formula & symmetry & theory & result \\
\hline
LaPd$_{2}$In$_{5}$ & Immm & r²SCAN & electron occupation of the 5s subshell per indium atom 1.1; band center ε_5s − E$_{F}$ of occupied In states -5.94 eV; electron occupation of the 5p subshell per indium atom 2.0; band center ε_5p − E$_{F}$ of occupied In states -3.37 eV \\
RbMnThSe$_{3}$ & Cmcm & r2SCAN+rVV10 & volume per atom 29.3 Å3/atom \\
BaYBSe4 & P21/m & HSE06 & computed band gap 2.12 eV \\
SrNi2Ge2 & P4/nmm & r²SCAN & interband ε$_{2}$ at 3 eV 6.9; interband ε$_{2}$ at 5 eV 7.1 \\
HfRuRhZn & Pmmm & r²SCAN & Zn quadrupolar coupling magnitude 3.23 MHz; highest-frequency Zn NQR line 0.871 MHz \\
Pt$_{3}$Cu$_{2}$Au & Fddd & r²SCAN & plasma energy 3.46 eV; RMS Fermi velocity 3.89 ×10⁵ m/s; ρ·λ 18.9 ×10⁻¹⁶ Ω m²; lowest free-carrier plasma energy 3.24 eV; maximum plasma frequency 3.69 eV; ρλ along the most favorable axis 17.7 ×10⁻¹⁶ Ω m² \\
CaGaSi & P6$_{3}$/mmc & r²SCAN & volume per atom 21.5 Å3/atom \\
Rb$_{2}$NaScBi$_{2}$ & Ibam & r2SCAN+rVV10 & formation energy relative to the convex hull 0.0 meV per atom; E$_{coh}$ 2.72 eV per atom; mass density 4.79 g/cc; formation energy with SOC -0.686 eV per atom \\
ZnSnSi$_{4}$O$_{10}$ & P4/ncc & r2SCAN + spin-orbit coupling & valence-band spin-splitting energy 0.00 meV; valence-band spin-splitting constant 0.00 eV Å; spin splitting of the conduction band 0.00 meV; spin-splitting strength α in the conduction band 0.00 eV Å \\
MgF$_{2}$ & I4$_{1}$/amd & r²SCAN & minimum magnesium–fluorine bond distance d$_{min}$ 1.97 Å \\
TaNbSb4 & Cm & r²SCAN & plasma energy 1.30 eV; RMS Fermi velocity 3.58 ×10⁵ m/s; ρ·λ 111 ×10⁻¹⁶ Ω m²; lowest free-carrier plasma energy 1.10 eV; maximum plasma frequency 1.42 eV; ρλ along the most favorable axis 98.8 ×10⁻¹⁶ Ω m² \\
Rb2ZrBi2 & Ibam & r2SCAN+rVV10 & volume per atom 44.6 Å3/atom \\
Ba2CrN3 & Cmcm & r²SCAN & ρ × λ (worst axis) 91.9 ×10⁻¹⁶ Ω m² \\
ULi$_{4}$S$_{5}$ & #87 & r²SCAN & mean Bader atomic volume of lithium 3.7 Å^3; mean Bader atomic volume of uranium 17.1 Å^3; mean Bader atomic volume of sulfur 30.1 Å^3 \\
IrZnGa$_{2}$ & Cmcm & r²SCAN & interband ε$_{2}$ at 3 eV 15; interband ε$_{2}$ at 5 eV 15 \\
Ag$_{2}$GeSbTe$_{4}$ & P2/m & r2SCAN+rVV10 & shear modulus 26.6 GPa; elastic modulus (E) 69.8 GPa; negative ratio of transverse to axial strain 0.31; mass density 7.26 g/cc; K 61.7 GPa; universal anisotropy factor A$_{U}$ 0.85 \\